Computed values

At the r2SCAN level, LaAuSi3 [I4mm] shows a DOS at E_F of 0.29 per eV per atom.

According to r2SCAN, Ag6CrF12 [R-3] has a silver electric field gradient (V_zz) of 4.38 ×10²¹ V/m², an EFG asymmetry (Ag) of 0.39, a chromium electric field gradient (V_zz) of 0.35 ×10²¹ V/m², an EFG asymmetry (Cr) of 0.00, a Cr NQCC (absolute value) of 1.28 MHz and a highest ν_NQR(Cr) of 0.638 MHz.

At the r2SCAN level, Ti2ReHg [P4/mmm] shows a Ti 3d partial density of states at the Fermi level per eV per Ti atom of 1.05, a Re 5d partial density of states at the Fermi level per eV per Re atom of 0.15 and a Hg 5d partial density of states at the Fermi level per eV per Hg atom of 0.045.

According to GW (G₀W₀@HSE06), MgHgSn2As4 [I-4] has a calculated energy gap of 0.6 eV.

At the r2SCAN level, SrMg2Zn2Sn2 [R-3m] shows a shear modulus G of 23.1 GPa, a Young's modulus of 59.0 GPa, a Poisson coefficient of 0.27, a crystallographic density D_x of 5.05 g/cm^3, an inverse volume compressibility of 43.4 GPa and an A^U of 1.7.

At the r2SCAN+U shifted to the HSE06 gap level, trirutile-type nickel(II) antimonate shows a refractive index at 589 nm (E ⊥ c) of 2.01 and a n (E ∥ c, λ = 589 nm) of 2.10.

According to r2SCAN, Ce2TaNbN6 [P2_1/c] has an electron effective mass along the b axis of 0.26 m0, an electron effective mass in a direction tilted 4 degrees from the a axis of 0.73 m0 and an effective electron mass at 4° to the ab-plane normal of 1.4 m0.

According to r2SCAN+rVV10, alpha-platinic oxide [P-3m1] has an energy separation ΔE to the next valence band of 1.32 eV.

According to r2SCAN, La2Pd3Ge [Fmmm] has an enthalpy of formation of -0.9 eV/atom.

According to r2SCAN+rVV10, LiTlPuBr6 [P-31c] has a minimum Li–Br interatomic distance of 2.75 Å, a minimum Pu–Br interatomic distance of 2.76 Å and a minimum Tl–Br interatomic distance of 3.23 Å.

According to r2SCAN, BaPd2In2 [I4/mmm] has a resistivity–mean free path product along the worst axis of 76.8 ×10⁻¹⁶ Ω m².

At the r2SCAN+rVV10 level, Rb2K2CdSb2 [R-3m] shows a minimum Cd–Sb interatomic distance of 2.65 Å, a minimum K–Sb interatomic distance of 3.67 Å and a minimum Rb–Sb interatomic distance of 3.67 Å.